Al2NP (R3m) was studied in PBEsol, where its G_VRH equals 45.25 GPa, its E_Hill equals 119.5 GPa, its elastic stiffness constant C11 equals 164.1 GPa, its elastic stiffness constant C12 equals 71.84 GPa, its elastic stiffness constant C13 equals 73.59 GPa and its elastic stiffness constant C33 equals 253.4 GPa.

Within PBE, orthorhombic GeSi (Pmc2₁) is found to have a G_VRH of 54.91 GPa and an E_Hill of 132.4 GPa.

Within GFN1-xTB (tight binding), cubic N₈Si₅Ti (F-43m) is found to have a G_VRH of 135.7 GPa, an E_Hill of 336.4 GPa, an elastic stiffness constant C11 of 378.8 GPa, an elastic stiffness constant C12 of 134.0 GPa and an elastic stiffness constant C44 of 145.3 GPa.

CdZn2STe2 (Cm) was studied in Stillinger-Weber (force field), where its G_VRH equals 28.03 GPa, its E_Hill equals 73.93 GPa, its polycrystalline Poisson's ratio ν (Hill average) equals 0.319, its polycrystalline longitudinal sound velocity equals 4.397 km s⁻¹, its transverse sound velocity vt of the polycrystalline aggregate equals 2.268 km s⁻¹ and its Debye temperature ΘD from the average sound velocity equals 252.2 K.